First-principles data

crystal & symmetry & system & theory & remark & ¹⁷⁷Hf A-tensor eigenvalue of smallest magnitude [MHz] & principal component of A(¹⁷⁷Hf) with the second-largest magnitude [MHz] & principal component of A(¹⁷⁷Hf) with the largest absolute value [MHz] \\
\hline
hafnon (hafnium(IV) silicate) & - & fluorine incorporated on the oxygen sublattice neighboring yttrium incorporated on the hafnium sublattice, charge -1, spin 1/2, about Cs symmetry, nucleus: Hf with 7 O at 2.10 to 2.23 Å and 1 F at 2.34 Å, 3.3 Å from the atom with the most spin & HSE & this charge is never the stable one; the isotropic part lacks core polarization & 12.7 & 13.3 & 16.6 \\
hafnium zirconate & Pc & lanthanum incorporated on the zirconium sublattice neighboring a missing oxygen atom, polar orthorhombic phase, Hf and Zr in alternate (001) planes, charge 0, spin 1/2, on the O site with 1 Hf and 2 Zr at a mean 2.11 Å, about C1 symmetry, nucleus: Hf with 6 O at 2.04 to 2.20 Å, with the most spin & HSE & the isotropic part lacks core polarization & 136 & 138 & 172 \\
monoclinic hafnium(IV) oxide & P21/c & sulfur incorporated on the oxygen sublattice neighboring scandium incorporated on the hafnium sublattice, charge 0, spin 1/2, on the O site with 3 Hf at a mean 2.08 Å, about C1 symmetry, nucleus: Hf with 6 O at 2.07 to 2.19 Å and 1 S at 2.44 Å, 2.44 Å from the atom with the most spin & HSE & this charge is never the stable one; the isotropic part lacks core polarization & -13.8 & -14.1 & -16.0 \\